DFT results

An O atom (bonded to 2 Ga and 2 Zn; 3.93 Å from the defect) at an O vacancy (charge +2; the missing O was bonded to 2 In, 1 Ga and 1 Zn; nearest metals In at 2.3 Å, Zn at 2.5 Å, In at 3.0 Å, Ga at 3.3 Å and Ga at 3.4 Å) in amorphous InGaZnO4 (cooled at 270 K/ps) was studied in HSE06 on r2SCAN geometries (remark: such values missed their lab check; a learned potential made the glass; includes a lasting rearrangement of the glass), where its ¹⁷O quadrupolar coupling constant C_Q equals 3.40 MHz.
An O atom (bonded to 2 In and 1 Ga; 2.38 Å from the defect) at an O vacancy (charge +2; the missing O was bonded to 3 In and 1 Zn; nearest metals Zn at 2.1 Å, In at 2.2 Å, In at 2.8 Å, In at 2.9 Å and Ga at 3.1 Å) in a-InGaZnO (In:Ga:Zn = 2:1:1) was studied in LAK on r2SCAN geometries (remark: such values missed their lab check; a learned potential made the glass; includes a lasting rearrangement of the glass), where its ¹⁷O quadrupolar coupling constant C_Q equals 4.60 MHz.